{"compound": "SnPtTa4S12", "space_group": "P-1", "method": "AM05", "remark": "doubtful: it includes the strain energy of another functional's geometry", "mixing enthalpy with respect to C2/m PtTa2S6 and C2/m SnTa2S6 [meV atom⁻¹]": 14.73}